First-principles data

Y3RhPd2InSn2 (Amm2) by r2SCAN → volume 21.4 Å³/atom
Ti4MoN4 (I4/m), (1 0 0) facet, 9.9 Å thick layer by r²SCAN+SOC (remark: doubtful: it includes the strain energy of another functional's geometry) → surface energy 2.42 J/m2
Ga2BAs3 (I-4m2), (100) surface, 3.8 Å film by HISS → ionization energy 5.55 eV
NbIr (P4/mmm), Ba substitutional on Nb (Ba(Nb)), substituted fraction x = 1/16 by r2SCAN → substitution energy 4.81 eV